Computed values

CuHf2N3 (R-3m, No. 166)
functional: r2SCAN
volumetric mass density: 9.94 g/cm3
decomposition energy ΔEd (compound minus competing phases): 34 meV atom⁻¹
atomisation energy per atom: 6.59 eV per atom